First-principles data

Pd$_2$PtSc$_3$ [P4/mmm] | r2SCAN | elastic tensor component C$_{11}$: 179 GPa | elastic tensor component C$_{12}$: 107 GPa | elastic tensor component C$_{13}$: 107 GPa | elastic tensor component C$_{33}$: 176 GPa | elastic tensor component C$_{44}$: 47.5 GPa | elastic tensor component C$_{66}$: 48.2 GPa
Al$_3$ZnZr$_5$ [P6$_3$/mcm] | r2SCAN | elastic tensor component C$_{11}$: 216 GPa | elastic tensor component C$_{12}$: 71.8 GPa | elastic tensor component C$_{13}$: 52.2 GPa | elastic tensor component C$_{33}$: 195 GPa | elastic tensor component C$_{44}$: 53.8 GPa
Au$_3$Ba$_2$Ga [Pmm2] | r2SCAN | elastic tensor component C$_{44}$: 14.3 GPa | elastic tensor component C$_{55}$: 20.2 GPa | elastic tensor component C$_{66}$: 18.0 GPa
C$_{11}$H$_9$ClN$_2$O$_2$ [P-1] | r²SCAN+rVV10 | elastic tensor component C$_{44}$: 10.2 GPa | elastic tensor component C$_{55}$: 8.3 GPa | elastic tensor component C$_{66}$: 11.3 GPa | elastic tensor component C$_{14}$: -1.3 GPa | elastic tensor component C$_{15}$: -2.1 GPa | elastic tensor component C$_{16}$: 5.0 GPa
Gd4TiO4Se4 [C2/m] | r2SCAN | elastic tensor component C$_{46}$: 0.5 GPa
CGaTi$_2$ [R3m] | r2SCAN | elastic tensor component C$_{11}$: 322 GPa | elastic tensor component C$_{12}$: 74.1 GPa | elastic tensor component C$_{13}$: 63.2 GPa | elastic tensor component C$_{33}$: 292 GPa | elastic tensor component C$_{44}$: 98.6 GPa | elastic tensor component C$_{14}$: -1.8 GPa
Ca2YNbO6 [Pc] | r2SCAN | elastic tensor component C$_{11}$: 212 GPa | elastic tensor component C$_{12}$: 99.6 GPa | elastic tensor component C$_{13}$: 68.9 GPa | elastic tensor component C$_{22}$: 267 GPa | elastic tensor component C$_{23}$: 88.4 GPa | elastic tensor component C$_{33}$: 180 GPa
AsPt$_3$Sr [P4mm] | r2SCAN | elastic tensor component C$_{11}$: 171 GPa | elastic tensor component C$_{12}$: 84.2 GPa | elastic tensor component C$_{13}$: 120 GPa | elastic tensor component C$_{33}$: 226 GPa | elastic tensor component C$_{44}$: 56.5 GPa | elastic tensor component C$_{66}$: 35.2 GPa
Ba$_8$Bi$_5$Se [I-4] | r²SCAN+rVV10 | elastic tensor component C$_{11}$: 60.4 GPa | elastic tensor component C$_{12}$: 14.7 GPa | elastic tensor component C$_{13}$: 13.2 GPa | elastic tensor component C$_{33}$: 52.4 GPa | elastic tensor component C$_{44}$: 10.6 GPa | elastic tensor component C$_{66}$: 14.5 GPa
Al$_2$MoNi$_9$ [P4/mmm] | r2SCAN | elastic tensor component C$_{11}$: 306 GPa | elastic tensor component C$_{12}$: 173 GPa | elastic tensor component C$_{13}$: 180 GPa | elastic tensor component C$_{33}$: 289 GPa | elastic tensor component C$_{44}$: 150 GPa | elastic tensor component C$_{66}$: 145 GPa
AuCaZn$_3$ [I4mm] | r2SCAN | elastic tensor component C$_{11}$: 77.2 GPa | elastic tensor component C$_{12}$: 60.3 GPa | elastic tensor component C$_{13}$: 66.2 GPa | elastic tensor component C$_{33}$: 109 GPa | elastic tensor component C$_{44}$: 25.8 GPa | elastic tensor component C$_{66}$: 25.2 GPa
GaMnSr$_2$Te$_5$ [Cmc2$_1$] | r²SCAN+rVV10 | elastic tensor component C$_{11}$: 67.2 GPa | elastic tensor component C$_{12}$: 18.7 GPa | elastic tensor component C$_{13}$: 17.5 GPa | elastic tensor component C$_{22}$: 38.8 GPa | elastic tensor component C$_{23}$: 19.1 GPa | elastic tensor component C$_{33}$: 40.7 GPa
Cu2CdSiSe2S2 [C2] | r2SCAN | elastic tensor component C$_{11}$: 108 GPa | elastic tensor component C$_{12}$: 62.1 GPa | elastic tensor component C$_{13}$: 47.2 GPa | elastic tensor component C$_{22}$: 101 GPa | elastic tensor component C$_{23}$: 64.5 GPa | elastic tensor component C$_{33}$: 111 GPa
AlLaRh$_2$Ti [I-4m2] | r2SCAN | elastic tensor component C$_{11}$: 140 GPa | elastic tensor component C$_{12}$: 109 GPa | elastic tensor component C$_{13}$: 101 GPa | elastic tensor component C$_{33}$: 151 GPa | elastic tensor component C$_{44}$: 2.1 GPa | elastic tensor component C$_{66}$: 34.0 GPa
C$_5$H$_{13}$KN$_2$O$_9$P$_2$ [P-1] | r²SCAN+rVV10 | elastic tensor component C$_{44}$: 12.4 GPa | elastic tensor component C$_{55}$: 11.5 GPa | elastic tensor component C$_{66}$: 11.5 GPa | elastic tensor component C$_{14}$: -3.9 GPa | elastic tensor component C$_{15}$: -3.7 GPa | elastic tensor component C$_{16}$: 0.5 GPa
AgCaS$_3$Sc [P2$_1$/m] | r2SCAN | elastic tensor component C$_{46}$: 0.8 GPa
AlTaZn [Imma] | r2SCAN | elastic tensor component C$_{44}$: 115 GPa | elastic tensor component C$_{55}$: 126 GPa | elastic tensor component C$_{66}$: 134 GPa
Ta2Te3 [C2/m] | r²SCAN+rVV10 | elastic tensor component C$_{46}$: 3.5 GPa
Au$_2$Te$_2$Y$_7$ [Imm2] | r2SCAN | elastic tensor component C$_{11}$: 99.3 GPa | elastic tensor component C$_{12}$: 52.8 GPa | elastic tensor component C$_{13}$: 46.6 GPa | elastic tensor component C$_{22}$: 106 GPa | elastic tensor component C$_{23}$: 40.8 GPa | elastic tensor component C$_{33}$: 93.4 GPa
distrontium divanadate (Sr$_2$V$_2$O$_7$) [P-1] | r2SCAN | elastic tensor component C$_{45}$: -4.3 GPa | elastic tensor component C$_{46}$: -2.9 GPa | elastic tensor component C$_{56}$: -0.8 GPa
B$_8$FeV$_{11}$ [P2/m] | r2SCAN | elastic tensor component C$_{46}$: -0.6 GPa
In$_2$Pt$_9$Y [P4/mmm] | r2SCAN | elastic tensor component C$_{11}$: 278 GPa | elastic tensor component C$_{12}$: 170 GPa | elastic tensor component C$_{13}$: 173 GPa | elastic tensor component C$_{33}$: 278 GPa | elastic tensor component C$_{44}$: 87.8 GPa | elastic tensor component C$_{66}$: 82.6 GPa
AlNi$_5$Zn$_2$ [I4/mmm] | r2SCAN | elastic tensor component C$_{11}$: 276 GPa | elastic tensor component C$_{12}$: 107 GPa | elastic tensor component C$_{13}$: 174 GPa | elastic tensor component C$_{33}$: 208 GPa | elastic tensor component C$_{44}$: 133 GPa | elastic tensor component C$_{66}$: 82.1 GPa
Sb$_2$SiTe$_4$ [R-3m] | r²SCAN+rVV10 | elastic tensor component C$_{11}$: 87.4 GPa | elastic tensor component C$_{12}$: 16.9 GPa | elastic tensor component C$_{13}$: 18.8 GPa | elastic tensor component C$_{33}$: 39.7 GPa | elastic tensor component C$_{44}$: 25.4 GPa | elastic tensor component C$_{14}$: 12.0 GPa